Calculated properties

We ran DD-RSH-CAM on Ni on Ge's site in GeSi3 in P-4m2 (an ordered alloy) (remark: may be too deep; this method missed its lab check on levels) and found that its classical electron capture barrier ΔEb (initial charge 0) is 0.17 eV.